With PBEsol, we obtain for CrHf4 in I4/m, tetragonal a volume of 19 Å³/atom.

Calculations on InIrRhTi in I-4m2, tetragonal with WC yield a density of states within about 0.2 eV of the Fermi level of 0.306 states/eV per atom and a mean Fermi velocity of 6.087 10⁵ m/s.